## alpha-Ge3N4, Ge vacancy (V_Ge), site 6c at 0.09 0.83 0.3
r²SCAN with HSE06 band edges results
remark: further charges may be stable
ε(3-/2-) − Ev: 2.90 eV
Ec − ε(3-/2-): 0.89 eV
ε(4-/3-) − Ev: 3.03 eV
Ec − ε(4-/3-): 0.77 eV

## wurtzite GaN, C–F defect pair (C_Ga–F_i)
r2SCAN results
remark: C_Ga–F_i can rearrange into a lower defect; F_i can rearrange into a lower defect
binding energy for (C_Ga-F_i)^• from C_Ga^• + F_i^× (positive = bound): 1.70 eV
binding energy for (C_Ga-F_i)^× from C_Ga^• + F_i′ (positive = bound): 1.46 eV

## alpha-quartz SiO2 (P3221), Al–Li defect pair (Al_Si–Li_i)
r2SCAN results
remark: some electrons of Al_Si–Li_i(-2) may be the host's own; the host may rearrange around Li_i(-1)
binding energy for (Al_Si-Li_i)′′ from Al_Si′ + Li_i′ (positive = bound): -0.47 eV

## cubic Li15Pd4 (I-43d), dilute limit of Au doping
r2SCAN results
remark: it replaces Pd; with a chemical potential of -1.1 eV for the replaced atom
E_sol relative to the pure solute element: -1.59 eV

## rhombohedral CuAu3Te2(0001) slab (R-3m), terminated by half a layer of Cu, with Te beneath
r²SCAN+rVV10 results
shift of the outer Cu atoms toward the vacuum, relative to the slab midplane: -0.51 Å

## monoclinic Ca2V2O7 (C2/m), Dy-on-Ca substitution (Dy_Ca), in the growth that favours it most
r²SCAN with HSE06 band edges results
remark: further charges may be stable
E_f(q = +1, EF = E_VBM): -3.06 eV
E_f(q = 0, EF = E_VBM): 0.67 eV

## HfVGe (P4/nmm), neutral V vacancy, V-rich
r2SCAN results
E_f (unrelaxed): 2.40 eV
change in net magnetic moment: 1.4 μB

## tetragonal CuMg4O5(001) slab (I4/mmm), CuO-terminated, with MgO beneath and, on the other side, MgO-terminated, with MgO, MgO and MgO beneath
r2SCAN results
mean E_surf: 1.04 J/m^2
average isotropic surface stress (positive = tensile): 5.8 N/m

## monoclinic Sr3B2S6 (C2/c), Si-on-B substitution (Si_B)
r²SCAN with HSE06 band edges results
no. of unpaired e⁻ (charge +1): 0.00
no. of unpaired e⁻ (charge 0): 1
no. of unpaired e⁻ (charge -1): 0.00

## Ga7AlP8 (F-43m), Ga vacancy, site 4a at 0 0 0
r²SCAN with HSE06 band edges results
remark: further charges may be stable
ε(2-/1-) − Ev: 1.09 eV
Ec − ε(2-/1-): 1.18 eV
ε(3-/2-) − Ev: 1.34 eV
Ec − ε(3-/2-): 0.93 eV

## Al (Im-3m), (100) surface, ending in Al over Al
r2SCAN results
specific surface energy: 1.13 J/m^2
lab value: Al (Fm-3m): mean surface energy 1.1 J/m² (300 K, approximate)

## Ca3Zn3Te2O12 (Ia-3d), F on O's site
HSE06 results
remark: further charges may be stable
ε(1-/1+) − Ev: 3.35 eV
Ec − ε(1-/1+): 0.88 eV

## tetragonal Ag2GaAlSe4 (I-4), N-on-Se substitution (N_Se)
r²SCAN+rVV10 with HSE06 band edges results
remark: further charges may be stable
no. of unpaired e⁻ (charge 0): 1
no. of unpaired e⁻ (charge -1): 0.00

## α-MoSi2 (I4/mmm), dilute Sb solute
r2SCAN results
remark: it replaces Si; with a chemical potential of -0.55 eV for the replaced atom
E_sol relative to the pure solute element: 1.76 eV

## monoclinic InGaZnO4 (P2/m), N–vacancy defect pair (N_O–V_In), an ordered alloy
PBE0 results
remark: N_O–v_In(+2) may not be converged; the host may rearrange around N_O(+2); the host may rearrange around v_In(0)
binding energy for (N_O-V_In)^•• from N_O^•• + V_In^× (positive = bound): 5.99 eV

## orthorhombic BaGdFe2O5(201) slab (Pmma), terminated by half a layer of Ba, with 2 O beneath, from the bulk band edges
r²SCAN+U results
ionization potential: 2.97 eV

## trigonal Sc4In2O9 (P-3c1), Sc self-interstitial (Sc_i)
r²SCAN with HSE06 band edges results
remark: further charges may be stable
no. of unpaired e⁻ (charge +3): 0.00
no. of unpaired e⁻ (charge +2): 1
no. of unpaired e⁻ (charge +1): 0.00

## orthorhombic Sr2GeO4 (Fddd), Sr self-interstitial (Sr_i), in the growth that favours it most
r²SCAN with HSE06 band edges results
remark: further charges may be stable
defect formation enthalpy with the Fermi energy at midgap: 3.14 eV

## chalcopyrite AgAlSe2, Mn-on-Al substitution (Mn_Al)
HSE06 results
ε(0/1+) − Ev: 0.04 eV
Ec − ε(0/1+): 2.26 eV
ε(1-/0) − Ev: 0.50 eV
Ec − ε(1-/0): 1.80 eV

## tetragonal LaNiPtGa2(100) slab (P4/nmm), LaNiPtGa2-terminated, with LaNiPtGa2 beneath
r2SCAN results
work function: 3.97 eV

## CrSnO4 (P21/c), (010) surface, ending in O over O and CrSn, from the bulk band edges
r2SCAN results
ionization potential: 6.43 eV

## triclinic Ag6BiF12(010) slab (P-1), terminated by half a layer of F, with Ag, half a layer of F and Ag beneath, from the bulk band edges
r2SCAN results
ionization potential: 6.66 eV

## MnP-type PtGe, neutral Pt vacancy (V_Pt), Pt-rich
r2SCAN results
defect formation energy: 1.18 eV

## zinc-blende GaAs (F-43m), Mg on Ga's site next to S on As's site
HSE06 results
binding energy for (Mg_Ga-S_As)^× from Mg_Ga′ + S_As^• (positive = bound): 0.83 eV

## trigonal Bi4GeTe7(0001) slab (P-3m1), Te-terminated, with Bi, Te and Ge beneath, from the bulk band edges
HSE06 results
ionization potential: 5.19 eV

## rhombohedral CuGePS(10-11) slab (R3m), S-terminated, with Ge beneath
r2SCAN results
work function: 5.20 eV

## monoclinic SrTiO3(001) slab (P21/m), O-terminated, with Sr beneath
r2SCAN results
specific surface energy: 0.54 J/m^2

## rhombohedral Sr3Ag2Al7(01-12) slab (R-3m), AgAl2-terminated, with Sr beneath
r2SCAN results
work function: 3.21 eV

## triclinic Hf2ON2 (P1), Hf self-interstitial (Hf_i)
r²SCAN with HSE06 band edges results
remark: further charges may be stable
no. of unpaired e⁻ (charge +4): 0.00
no. of unpaired e⁻ (charge +3): 1
no. of unpaired e⁻ (charge +2): 0.00
no. of unpaired e⁻ (charge +1): 1
no. of unpaired e⁻ (charge -2): 0.00

## tetragonal Ba2GeSb4S10 (P42/mbc), Ba-on-Sb antisite (Ba_Sb), site 8h at 0.04 0.84 0
HSE06 results
ε(1-/1+) − Ev: 0.40 eV
Ec − ε(1-/1+): 1.46 eV

## rhombohedral Ge4TeSe3 (R3m)
r²SCAN+rVV10 with HSE06 band edges results
Fermi-level limit for hole doping measured upward from the top of the valence band: -0.70 eV

## rhombohedral perovskite LaAlO3, Sr–vacancy defect pair (Sr_La–V_La)
PBE0 results
binding energy for (Sr_La-V_La)′′′ from Sr_La′ + V_La′′ (positive = bound): -0.20 eV
binding energy for (Sr_La-V_La)′′′′ from Sr_La′ + V_La′′′ (positive = bound): -0.37 eV